Simulation summary

| Compound | Space group | System | Functional | Electronic DOS in a window of about ±0.4 eV centered on the Fermi energy [states/eV per atom] |
|---|---|---|---|---|
| NbHf₄N₄ | I4/m, tetragonal | neutral point defect Hf_Nb, 36-atom simulation cell | r²SCAN | 0.315 |